Calculated properties

LDA predicts that VCuTe$_2$ [P2$_1$/m, #11] (up-up-down-down spin configuration) has a total magnetic moment per atom of 0.00 Bohr magnetons per atom.
r²SCAN gives Sc$_3$CoPb$_3$Ge$_2$ [P$\bar{6}$2m, #189] a total magnetic moment per atom of 0.14 Bohr magnetons per atom.
PBEsol predicts that TiFeBC [P4/nmm, #129] (remark: not the ground state) has a total magnetic moment per atom of 0.32 Bohr magnetons per atom.
r²SCAN gives CoPd$_5$ [Cmmm, #65] a total magnetic moment per atom of 0.65 Bohr magnetons per atom.
LDA+U gives lead iron tantalate (Pb$_2$FeTaO$_6$) [P4/mmm, #123] (-1.2% equibiaxial strain in (110)) (remark: not the ground state) a total magnetic moment per atom of 0.50 Bohr magnetons per atom.
r2SCAN+D3(BJ) predicts that C$_4$H$_{16}$Cl$_4$FeN$_2$ [P2$_1$/c, #14] (external pressure of 1.5 GPa) has a total magnetic moment per atom of 0.15 Bohr magnetons per atom.
optB86b-vdW+SOC predicts that CeCoSb$_2$ [P4/nmm, #129] (+1.6% equibiaxial strain in (110)) has a total magnetic moment per atom of 0.20 Bohr magnetons per atom.
HSE06 predicts that FeIr$_6$Cu [P4/mmm, #123] has a total magnetic moment per atom of 0.75 Bohr magnetons per atom.
HSE06 predicts that CdCr$_2$VO$_6$ [R3, #146] (ε_[11$\bar{2}$0] = +2%, uniaxial) has a total magnetic moment per atom of 0.70 Bohr magnetons per atom.
rev-vdW-DF2 gives Mn2Cl2BrI [R3m] (+0.5% uniaxial strain along [0001]) a total magnetic moment per atom of 1.67 Bohr magnetons per atom.
HSE06 gives BeMnS$_2$ [I$\bar{4}$2d, #122] (external pressure of 4.5 GPa) a total magnetic moment per atom of 0.00 Bohr magnetons per atom.
PBEsol predicts that LaIrCoO$_6$ [P312, #149] (external pressure of 4 GPa) has a total magnetic moment per atom of 0.29 Bohr magnetons per atom.
MS-PBEl gives PtCo$_4$Ni [P3m1, #156] a total magnetic moment per atom of 1.35 Bohr magnetons per atom.
BEEF-vdW predicts that FeI3 [P-31m] has a total magnetic moment per atom of 1.24 Bohr magnetons per atom.
HSE12s predicts that ScU$_3$Cu$_8$Si$_8$ [I4mm, #107] (+4.5% equibiaxial strain in (001)) has a total magnetic moment per atom of 0.31 Bohr magnetons per atom.
AM05 gives V$_2$CoNiSi$_2$ [P$\bar{4}$m2, #115] (+1% equibiaxial strain in (001)) (remark: doubtful) a total magnetic moment per atom of 0.00 Bohr magnetons per atom.
MS2 predicts that Cs$_2$NaVI$_6$ [P$\bar{3}$m1, #164] has a total magnetic moment per atom of 0.20 Bohr magnetons per atom.
rSCAN gives CsCl-type cobalt monosilicide a total magnetic moment per atom of 0.46 Bohr magnetons per atom.
PBEsol predicts that UPdSb$_2$ [P4/nmm, #129] ((001) plane strained biaxially by +3%, remaining dimensions unchanged) has a total magnetic moment per atom of 0.00 Bohr magnetons per atom.
r2SCAN+rVV10 gives TlNiRhCl$_6$ [P$\bar{3}$1m, #162] a total magnetic moment per atom of 0.22 Bohr magnetons per atom.
r²SCAN predicts that FeIr$_2$Co [Pmmn, #59] (+1% equibiaxial strain in (001)) has a total magnetic moment per atom of 1.04 Bohr magnetons per atom.
HSE03 predicts that LaNdBiO$_2$ [P4/mmm, #123] has a total magnetic moment per atom of 0.57 Bohr magnetons per atom.
HSE06 gives PtCo$_4$Ni$_3$ [Pmm2, #25] (-2% equibiaxial strain in (010)) (remark: doubtful: the cells may be in different spin or electronic states, so their differences needn't come from the stated change) a total magnetic moment per atom of 1.31 Bohr magnetons per atom.
HISS gives Sc3Cu4 [I4/mmm] (+0.8% biaxial strain in the (001) plane) a total magnetic moment per atom of 0.13 Bohr magnetons per atom.